Simulation summary

Compound & Symmetry & Case & Theory & Result \\
\hline
NaLiRe2O8 & C2 & - & r²SCAN & density 5.39 g/cm3; cohesive energy E_c 5.33 eV per atom \\
PaOF2 & P63/mmc & - & r²SCAN & E_form -4.0 eV per atom \\
HfTi4MnSb2 & I4/mcm & - & r²SCAN & density 7.52 g/cm3; signed distance to the hull of all other phases (positive above) 85 meV/atom; cohesive energy E_c 4.56 eV per atom; DOS(E_F) 0.90 per eV per atom \\
Li5V3Te7O30 & P1 & - & r²SCAN+U & atomic volume 12 Å3/atom \\
Li3B13N14 & Pm & - & r²SCANh & E_form -1.3 eV per atom \\
CsK2Au3Sb2 & R-3m & - & r²SCAN & net magnetization 0.0 Bohr magnetons per atom \\
CuCoMnO4 & Imma & - & r²SCAN & density 5.96 g/cm3; signed distance to the hull of all other phases (positive above) 2 meV/atom; cohesive energy E_c 4.81 eV per atom \\
Ba5PbP2 & C2/c & no spin & r²SCAN+rVV10 & calculated energy gap 0.5 eV \\